At the vdW-DF3-opt1 level, SnY4La2SiC2 in I4/mmm (remark: doubtful: the cell and its end members may not have kept one structure) shows a mixing energy relative to Y6SnSiC2 and La6SnSiC2 in the Fm-3m structure of 37.54 meV atom⁻¹.